Simulation summary

compound & symmetry & system & method & remark & result \\
\hline
O6 Sc1 Y3 & Cmc2$_1$ & neutral scandium-on-yttrium antisite (6-fold site), 40-atom host supercell & r²SCAN & - & mean radial displacement of the defect's first coordination shell (positive outward) -0.114 Å; maximum host-atom displacement 0.198 Å \\
Ni2 Te1 Y2 & P$\bar{6}$m2 & - & SevenNet-0 (machine-learned potential) & - & lowest zone-centre optic mode frequency (negative when imaginary) 85.53 cm-1 \\
Cd1 Ge1 O4 Zn1 & Cm & neutral oxygen vacancy defect (site 2 of 8), 28-atom host supercell & r²SCAN & - & theoretical max. energy gap near E$_F$ 1.758 eV; theoretical occupied-unoccupied gap 1.758 eV \\
Au2 Cu1 Sn1 & R3m & - & PET-MAD-S 1.6 (machine-learned potential) & - & c$_{44}$ 9.13 GPa; Voigt-Reuss-Hill Poisson ratio ν$_{VRH}$ 0.444 \\
In1 N2 S1 Ti4 & P$\bar{6}$m2 & - & vdW-DF3-opt1 & - & electronic DOS in a window of about ±0.4 eV centered on the Fermi energy 0.503 states/eV per atom \\
Ca1 Cu2 F8 Sr1 & I$\bar{4}$ & neutral interstitial copper, 24-atom host supercell & r²SCAN & - & theoretical max. energy gap near E$_F$ 2.284 eV; theoretical occupied-unoccupied gap 0.000 eV \\
Br6 Mn1 Rb1 V1 & P312 & neutral bromine vacancy defect, relative to the pure elements, supercell of 27 atoms & r2SCAN+rVV10 & doubtful: it includes the strain energy of another functional's geometry & energy of formation 1.48 eV \\
Hf6GaSb2 & P-62m & (10-10) surface, 6.5 Å film & r²SCAN & - & electronic DOS in a window of about ±0.2 eV centered on the Fermi energy 1.042 states/eV per atom \\
Bi4 Cd1 Cu4 Sn3 & P$\bar{4}$3m & - & PBEsol & - & atomic volume 23.3 Å3/atom \\
perovskite strontium ferrate(IV) & - & substitutional sodium impurity at the strontium site, substitution level 1/7 & HISS & - & net spin magnetization integrated over the cell 27 μ_B; maximum local spin moment 3.659 μ_B \\
As1 In4 P3 & I2$_1$2$_1$2$_1$ & - & r²SCAN & - & a-axis lattice constant 5.957 Å; unit-cell parameter b 5.958 Å; cell parameter along the c axis 23.82 Å \\
Ag5 Zr1(110) & P4/mmm & 8.3 Å thick & HISS & - & theoretical bandgap energy 0.00 eV \\
C1 N4 Nb4 Ta1(110) & I4mm & 8.8 Å thick & r²SCAN & - & vacuum work function 3.10 eV \\
Mg3TaTi2Os6 & Cmmm & - & PBEsol & - & heat of formation -0.09 eV atom⁻¹ \\
mercury tetraborate & Pmn2$_1$ & substitutional gallium impurity at the mercury site, substitution level 1/4 & PBEsol & doubtful: two programs disagree under PBEsol & maximum local spin moment 0.252 μ_B \\
Al4 In3 Mg1 Sr2 & P$\bar{4}$m2 & - & TM & - & electronic DOS in a window of about ±0.4 eV centered on the Fermi energy 0.285 states/eV per atom \\
Ta3Ni & Pm-3n & Sc substituting for Ta, 1 in 24 & HSE06 & - & substitution energy E$_{sub}$ 0.13 eV \\
InGaSb2 & Pmn21 & Hg substituting for In (site 2 of 2), 1 in 8 & PBEsol & doubtful & substitution energy E$_{sub}$ 0.54 eV \\
LiBaAs & P-6m2 & - & GW (G0W0@HSE06) & - & theoretical max. energy gap near E$_F$ 1.435 eV; theoretical occupied-unoccupied gap 1.435 eV \\
Ti3NbN & Pm-3m & - & r²SCAN & - & a-axis lattice constant 4.168 Å \\
CdHgS2 & P3m1 & (11-20) surface, 6.2 Å film & r²SCAN & - & IP 6.11 eV \\
titanium dichloride & Fmm2 & substitutional niobium impurity at the titanium site, substitution level 1/12 & SevenNet-l3i5 (machine-learned potential) & doubtful: it includes the strain energy of another functional's geometry & substitution energy E$_{sub}$ 1.02 eV \\
Br1 I3 Mg4 Se2 & Cm & - & PET-OMAD-S+D3(BJ) (machine-learned potential) & - & heat of formation -1.41 eV atom⁻¹ \\
silver thioarsenate & Pmn2$_1$ & substitutional bismuth impurity at the arsenic site, dopant: Bi, 25% & WC & doubtful & theoretical max. energy gap near E$_F$ 0.718 eV \\